Calculated properties

S₂Ta, atomically thin sheet, +2% in-plane biaxial strain by PBE → mean nearest-neighbor separation 2.495 Å, thickness between the outermost atoms 3.009 Å, shortest center-to-vertex distance in the Ta coordination polyhedron 2.495 Å, longest Ta–X distance (X = first-shell neighbor) 2.495 Å
AlInO₃ (R3̄, No. 148), using the GaAlO₃ cell parameters by PBE → mean nearest-neighbor separation 1.863 Å, avg. NN distance at the In site (6 neighbors) 2.122 Å
MgPbZnS3 (P3m1), on the lattice of MgCdZnS3 by PBEsol → mean nearest-neighbor separation 2.547 Å, avg. NN distance at the Pb site (6 neighbors) 2.820 Å
BiN₂OSb (Cc, No. 9), applied [010]–[001] shear of +5.4% by PBEsol → mean nearest-neighbor separation 2.116 Å, shortest center-to-vertex distance in the N coordination polyhedron 2.100 Å, longest N–X distance (X = first-shell neighbor) 2.558 Å